DFT results

compound  system  theory  remark  isotropic ¹¹⁵In hyperfine coupling [MHz]  principal ¹¹⁵In hyperfine value (smallest in size) [MHz]  principal ¹¹⁵In hyperfine value (middle in size) [MHz]  principal ¹¹⁵In hyperfine value (largest in size) [MHz]
low-density amorphous InGaZnO$_{4}$ (5.53 g/cm³)  In atom (neighbours O at 2.05, 2.18, 2.20 and 2.31 Å; nearest metal Zn at 3.04 Å; 1.93 Å from the defect) with the most spin in its sphere at an O vacancy with one H 2.4 Å away (charge 0; as H on metal; the missing O was bonded to 2 In and 1 Zn; the metals nearest to the vacant site are In at 1.9 Å, In at 2.3 Å, Zn at 2.4 Å, In at 3.2 Å and Zn at 3.3 Å)  r2SCAN  not checked against measurements; a learned potential made the glass; this method's Ga and In couplings were 30 to 70% too small in two measured radicals; the isotropic part lacks core polarization; this form is never the stable one in HSE06  4706  4603  4604  4911